| crystal | space group | system | theory | remark | result |
|---|---|---|---|---|---|
| diamond-cubic Ge | Fd-3m | K on Ge's site | DD-RSH-CAM | further charges may be stable | (0/-1) acceptor level above the valence band 0.01 eV; (0/-1) acceptor level below the conduction band 0.68 eV |
| CsNO2 | P3121 | Ca on Cs's site | r2SCAN with HSE06 band edges | - | (+1/0) donor level above the valence band 2.98 eV; (+1/0) donor level below the conduction band 1.32 eV; (0/-1) acceptor level above the valence band 4.06 eV; (0/-1) acceptor level below the conduction band 0.23 eV |
| wurtzite GaN | P63mc | Mn on Ga's site next to interstitial Ga | r²SCAN | Mn_Ga–Ga_i(+2) has rearranged away from the named sites; Mn_Ga–Ga_i(+1) has rearranged away from the named sites | (+2/+1) double donor level above the valence band 1.79 eV |
| Ba₂Sb₂Zn | Ibam | Sb monovacancy | HSE | further charges may be stable | (+2/+1) double donor level above the valence band 0.08 eV; (+2/+1) double donor level below the conduction band 0.72 eV; (+1/0) donor level above the valence band 0.77 eV; (+1/0) donor level below the conduction band 0.03 eV |
| moganite (O₂Si) | - | interstitial Si | HSE | - | (-1/-2) double acceptor level above the valence band 6.33 eV; (-1/-2) double acceptor level below the conduction band 1.44 eV |
| ordered In₀.₅Al₀.₅N | Pna2₁ | In-site Sn | r2SCAN with HSE06 band edges | - | (+1/0) donor level above the valence band 2.75 eV; (+1/0) donor level below the conduction band 0.03 eV |
| ordered AgTe₀.₅S₁.₅ | Cc | S monovacancy, Wyck. 4a, frac. coords. 0.26 0.46 0.68 | DD-RSH-CAM | further charges may be stable | (+2/0) transition level above the valence band 0.66 eV; (+2/0) transition level below the conduction band 1.92 eV |
| wurtzite OZn | - | Zn-site Zr | r2SCAN with HSE06 band edges | further charges may be stable | (+2/+1) double donor level above the valence band 2.40 eV; (+2/+1) double donor level below the conduction band 0.13 eV; (+1/0) donor level below the conduction band 0.03 eV |
| La₄O₇Se₃Si₂ | I4₁/amd | La monovacancy, Wyck. 16h, x/a = 0, y/b = 0.01, z/c = 0.33 | r2SCAN with HSE06 band edges | further charges may be stable | (+1/-2) transition level above the valence band 0.54 eV; (+1/-2) transition level below the conduction band 2.79 eV; (-2/-3) triple acceptor level above the valence band 1.05 eV; (-2/-3) triple acceptor level below the conduction band 2.28 eV |
| PbTi2O6 | C2/m | O vacancy, site 4i at 0.35 0 0.89 | r2SCAN with HSE06 band edges | further charges may be stable | (+2/+1) double donor level above the valence band 2.19 eV; (+2/+1) double donor level below the conduction band 0.04 eV; (+1/0) donor level below the conduction band 0.01 eV |
| BiInTe2 | R3m | Sn on Bi's site | r2SCAN+rVV10 with HSE06 band edges | The perfect crystal gains by a distortion that a defect or a carrier set off in another calculation, so it is probably unstable at 0 K, and these numbers are for the undistorted form | (0/-1) acceptor level above the valence band 0.00 eV; (0/-1) acceptor level below the conduction band 0.15 eV |
| Hg3ZnS4 | P-43m | Al on Zn's site | HSE | - | (+1/0) donor level above the valence band 1.04 eV; (+1/0) donor level below the conduction band 0.00 eV |
| WO3 | P21/c | interstitial O | r2SCAN with HSE06 band edges | - | (+2/+1) double donor level above the valence band 1.45 eV; (+2/+1) double donor level below the conduction band 1.63 eV; (+1/0) donor level above the valence band 1.51 eV; (+1/0) donor level below the conduction band 1.58 eV; (0/-2) transition level above the valence band 2.57 eV; (0/-2) transition level below the conduction band 0.52 eV |
| GaSe | C2/m | Ga monovacancy, 4i site at (0.25, 0, 0.7) | r2SCAN+rVV10 with HSE06 band edges | further charges may be stable | (+1/-1) transition level above the valence band 0.34 eV; (+1/-1) transition level below the conduction band 1.82 eV; (-1/-3) transition level above the valence band 1.91 eV; (-1/-3) transition level below the conduction band 0.25 eV |
| BiCdS2Br | C2/m | Br vacancy | r2SCAN with HSE06 band edges | further charges may be stable | (+1/-1) transition level above the valence band 2.18 eV; (+1/-1) transition level below the conduction band 0.40 eV |
| O₉P₂Sr₂Ti | Cc | Sr-site Ho, Wyck. 4a, frac. coords. 0 0.38 0.5 | HSE | further charges may be stable; 4f levels left out | (+1/0) donor level above the valence band 3.60 eV; (+1/0) donor level below the conduction band 0.93 eV |